Computed values

With DFT (LDA), we obtain for the Y$_3$RhNi(0 1 0) surface (P2$_1$/m, #11) (7.9 Å film) a density of states within about 0.2 eV of the Fermi level of 0.878 states/eV per atom. With DFT-PBEsol, we obtain for a film with its surfaces parallel to the (110) planes of Ta$_3$NbMn$_2$ (about 9 Å thick ({110} on the underlying cubic axes), with Re for the outermost Mn) a density of states within about 0.2 eV of the Fermi level of 0.890 states/eV per atom. With DFT (LDA), we obtain for Ag$_2$MoBr$_6$ (R-3, #148) a density of states within about 0.2 eV of the Fermi level of 0.528 states/eV per atom, a spin polarisation near the Fermi level of 99.32 % and a largest spin moment on one atom of 1.676 μB. Calculations on the (110) surface of YSc2CuAl3Ge2 (Amm2) (7.6 Å film) with DFT-r2SCAN yield a density of states within about 0.2 eV of the Fermi level of 0.506 states/eV per atom.